Formula & Space group & Method & Result \\
\hline
trigonal Be5Si5C6N2 & No. 156 & DFT-HSE06 & calculated minimum direct energy gap 1.79 eV \\
rutile-type PdF2 & - & DFT-r2SCAN & bulk elastic modulus 99 GPa \\
cubic FeBa2Cl6 & No. 225 & DFT-PBE & magnetization M 0.00 μB per atom \\
LaZrAs & I4/mmm & DFT-r2SCAN & bulk elastic modulus 77 GPa \\